Calculated properties

Calculations on an O atom (bonded to 1 In, 1 Ga and 1 Zn; 3.20 Å from the defect) at an O vacancy holding one H (charge +1; as H on metal; the missing O was bonded to 1 In, 1 Ga and 1 Zn; nearest metals Zn at 1.9 Å, In at 2.1 Å, Ga at 2.7 Å, Zn at 3.4 Å and Zn at 3.4 Å) in low-density a-InGaZnO₄ (ρ = 5.53 g/cm³) with HSE06 on r²SCAN geometries (remark: such values missed their lab check; a learned potential made the glass; includes a lasting rearrangement of the glass) yield a ¹⁷O C_Q of 5.76 MHz. Calculations on an O atom (bonded to 2 In and 1 Zn; to 2 In and 2 Zn without the defect; 3.53 Å from the defect) at interstitial H (charge -1; as H on metal; nearest metals Zn at 1.6 Å, In at 2.3 Å, In at 2.5 Å, Zn at 2.8 Å and In at 3.1 Å) in indium zinc oxide (amorphous, 1 In per 2 Zn) with r2SCAN (remark: such values missed their lab check; a learned potential made the glass; the structure isn't a minimum in HSE06; usually not the lowest form at this charge; includes a lasting rearrangement of the glass) yield a ¹⁷O C_Q of 3.25 MHz and a ηQ of 0.36. With LAK on r²SCAN geometries, we obtain for an O atom (bonded to 3 Ga; 2.98 Å from the defect) at an O vacancy (charge +2; the missing O was bonded to 2 Ga; nearest metals Ga at 2.4 Å, Ga at 2.7 Å, Ga at 3.0 Å, Ga at 3.3 Å and Ga at 3.5 Å) in amorphous Ga₂O₃ (remark: such values missed their lab check; a learned potential made the glass) a ¹⁷O C_Q of 5.65 MHz. Calculations on an O atom (bonded to 1 Ga and 2 Zn at 1.82 to 1.96 Å) in amorphous Ga-Zn oxide (Ga:Zn = 1:2) (defect-free, quenched sample 1) with r²SCAN with semicore states (remark: such values missed their lab check; a learned potential made the glass) yield a ¹⁷O C_Q of 4.53 MHz. Calculations on an O atom (bonded to 1 Ga and 2 Zn; to 1 Ga and 3 Zn without the defect; 1.61 Å from the defect) at interstitial H (charge +1; as a hydroxyl; nearest metals Zn at 2.2 Å, Zn at 2.4 Å, Zn at 2.5 Å, Ga at 2.5 Å and In at 2.7 Å) in a-In–Ga–Zn–O with cation ratio In:Ga:Zn = 1:1:2 with HSE06 on r²SCAN geometries (remark: such values missed their lab check; a learned potential made the glass) yield a ¹⁷O C_Q of 4.30 MHz. With r²SCAN with semicore states, we obtain for an O atom (bonded to 1 In and 2 Ga at 1.86 to 2.19 Å) in a-In–Ga–Zn–O with cation ratio In:Ga:Zn = 1:2:1 (non-defective cell, melt-quench realization 1) (remark: such values missed their lab check; a learned potential made the glass) a ¹⁷O C_Q of 4.79 MHz. With r2SCAN, we obtain for an O atom (bonded to 2 In and 2 Ga; to 1 In and 2 Ga without the defect; 3.23 Å from the defect) at an O vacancy holding one H (charge -1; as H on metal; the missing O was bonded to 2 In and 1 Zn; nearest metals In at 1.7 Å, In at 2.1 Å, Zn at 2.1 Å, In at 3.4 Å and In at 3.5 Å) in a-In–Ga–Zn–O with cation ratio In:Ga:Zn = 4:2:3 (remark: such values missed their lab check; a learned potential made the glass; metals trap two of the electrons, and in HSE06 such forms are almost never as stable as charge +1; the sign means little, as η is near 1) a ¹⁷O C_Q of -2.91 MHz and a ηQ of 1. With HSE06 on r²SCAN geometries, we obtain for an O atom (bonded to 2 In and 2 Ga; 2.69 Å from the defect) at an O vacancy holding two H (charge 0; as two H on metals; the missing O was bonded to 2 Ga and 1 Zn; nearest metals Ga at 1.9 Å, Zn at 1.9 Å, Ga at 2.2 Å, Ga at 2.8 Å and In at 3.6 Å) in a-In–Ga–Zn–O with cation ratio In:Ga:Zn = 2:1:1 (remark: such values missed their lab check; a learned potential made the glass; includes a lasting rearrangement of the glass; the sign means little, as η is near 1) a ¹⁷O C_Q of -1.47 MHz. With r2SCAN, we obtain for an O atom (bonded to 1 Ga and 3 Zn; 2.43 Å from the defect) at an O vacancy holding one H (charge -1; as H on metal; the missing O was bonded to 1 In and 3 Zn; nearest metals Ga at 1.5 Å, In at 1.8 Å, Zn at 2.5 Å, Zn at 2.6 Å and Zn at 3.3 Å) in a-In–Ga–Zn–O with cation ratio In:Ga:Zn = 1:1:4 (remark: such values missed their lab check; a learned potential made the glass; metals trap two of the electrons, and in HSE06 such forms are almost never as stable as charge +1) a ¹⁷O C_Q of 1.21 MHz and a ηQ of 0.53. Calculations on an O atom (bonded to 1 Ga and 2 Zn; 2.84 Å from the defect) at interstitial H (charge +1; as a hydroxyl; nearest metals Zn at 2.4 Å, Zn at 2.5 Å, In at 2.6 Å, Ga at 2.6 Å and In at 2.7 Å) in a-In–Ga–Zn–O with cation ratio In:Ga:Zn = 1:3:2 with LAK on r²SCAN geometries (remark: such values missed their lab check; a learned potential made the glass) yield a ¹⁷O C_Q of 3.76 MHz. Calculations on an O atom (bonded to 3 Ga; 2.42 Å from the defect) at an O vacancy holding two H (charge +2; as one H on metal and a hydroxyl; the missing O was bonded to 2 Ga and 2 Zn; nearest metals Ga at 1.8 Å, Zn at 2.6 Å, Zn at 2.9 Å, Ga at 3.0 Å and Zn at 3.1 Å) in gallium zinc oxide (amorphous, 1 Ga per 1 Zn) with LAK on r²SCAN geometries (remark: such values missed their lab check; a learned potential made the glass) yield a ¹⁷O C_Q of 4.74 MHz. Calculations on an O atom (bonded to 2 Ga and 1 Zn; 3.21 Å from the defect) at interstitial H (charge -1; as H on metal; nearest metals Zn at 1.6 Å, Zn at 1.7 Å, Zn at 2.4 Å, Zn at 2.8 Å and Ga at 3.5 Å) in gallium zinc oxide (amorphous, 2 Ga per 1 Zn) with LAK on r²SCAN geometries (remark: such values missed their lab check; a learned potential made the glass; usually not the lowest form at this charge; includes a lasting rearrangement of the glass) yield a ¹⁷O C_Q of 4.91 MHz.